Calculated properties

According to r2SCAN with HSE06 band edges, a Bi(In) center in IGZO (ZnInGaO4) [#160] (in the growth that favours it most, with chemical potentials relative to the elements of 0 eV for Bi and -1.43 eV for In) (remark: not checked against measurements) has a formation energy with Fermi level at valence band top (charge +2) of -2.34 eV, a formation energy with Fermi level at valence band top (charge +1) of -0.92 eV, a formation energy with Fermi level at valence band top (charge 0) of 0.70 eV and a formation energy with Fermi level in mid gap of 0.59 eV.
According to transition-state theory on rev-vdW-DF2//r2SCAN+rVV10, the reaction aniline → NHPh* + H* (by N-H scission) on clean Ru(10-10) (0.92 nm² cell, gas at 10 Pa) (remark: this method missed its lab check on sticking probabilities; its electronic state is in doubt; r2SCAN+rVV10's magnetism here may be an artefact; with estimated vibrations) has a log10 of the rate constant of the reaction from the adsorbed state in s⁻¹ (250 °C) of 5.9.
At the r2SCAN with HSE06 band edges level, a Cu(i) center in monoclinic hafnium(IV) oxide (in the growth that favours it most, with chemical potentials relative to the elements of 0 eV for Cu) (remark: a lower state may be missing; not checked against measurements) shows a formation energy with Fermi level at valence band top (charge +3) of -3.45 eV, a formation energy with Fermi level at valence band top (charge +2) of -2.53 eV, a formation energy with Fermi level at valence band top (charge +1) of -0.23 eV, a formation energy with Fermi level at valence band top (charge 0) of 4.59 eV, a formation energy with Fermi level at valence band top (charge -1) of 9.16 eV and a formation energy with Fermi level in mid gap of 2.62 eV.
At the DD-PBE0 on HSE06 geometries level, a Ga(Si) center in quartz (silicon(IV) oxide) [#154] (charge +1, spin 1, about C1 symmetry, nucleus: Si with 4 O at 1.58 to 1.69 Å, 1.69 Å from the atom with the most spin, the lower in isotropic coupling's size of 2 such) (remark: HSE06, which gave the structure, may spread the hole too far; the isotropic part lacks core polarization) shows an isotropic ²⁹Si hyperfine coupling a of 15.1 MHz and an axial ²⁹Si hyperfine coupling b (A∥ = a + 2b) of 0.40 MHz.
According to RPBE//rev-vdW-DF2, the splitting of cyclo[C(CH2CH3)(O)CHCHCHCH] into an ethylcyclopentadienyl ligand and atomic oxygen (all adsorbed) on the (110) face of molybdenum (remark: not checked against measurements) has a reaction energy (each species adsorbed separately) of -1.60 eV.
According to r2SCAN meta-GGA, (211) cleavage of elemental silicon (Si) [#227] (a cut that shares one atomic plane's atoms between the two sides) (remark: this cut was chosen for its relaxed work, and a flat one may break fewer bonds) has a traction (at a rigid opening of 1.05 Å) of 23.4 GPa, a traction (at a rigid opening of 1.4 Å) of 17.4 GPa, a traction (at a rigid opening of 1.9 Å) of 7.66 GPa, a traction (at a rigid opening of 2.6 Å) of 4.22 GPa and a traction (at a rigid opening of 3.6 Å) of 1.01 GPa.